Computed values

PBE+D3(BJ) gives the calcium tin germanide CaSn2Ge2 (P-3m1) a DOS within ~0.2 eV of E_F of 0.281 states/eV per atom.
DFT-PBEsol gives hcp Y (P63/mmc) (+0.5% biaxial strain in the (0001) plane) a DOS within ~0.2 eV of E_F of 1.931 states/eV per atom, an average electron speed at the Fermi level of 2.631 10⁵ m/s, an isotropically averaged Drude plasma energy of 4.117 eV, an intraband plasma frequency ω_p (E ∥ ab) of 3.456 eV, an unscreened plasma frequency along c of 5.192 eV and a direction-averaged ρλ of 10.09 10⁻¹⁶ Ω m².
AM05 predicts that the scandium gold germanide ScAuGe (P6_3mc) (-4.5% biaxial strain in the (0001) plane) (remark: doubtful) has a DOS within ~0.2 eV of E_F of 0.218 states/eV per atom.
DFT-r2SCAN predicts that beta-MoB2 (R-3m) (+0.5% biaxial strain in the (0001) plane) has a DOS within ~0.2 eV of E_F of 0.298 states/eV per atom, an isotropically averaged Drude plasma energy of 6.215 eV, an intraband plasma frequency ω_p (E ∥ ab) of 5.509 eV, an unscreened plasma frequency along c of 7.429 eV, a direction-averaged ρλ of 9.056 10⁻¹⁶ Ω m² and an in-plane ρλ product of 10.74 10⁻¹⁶ Ω m².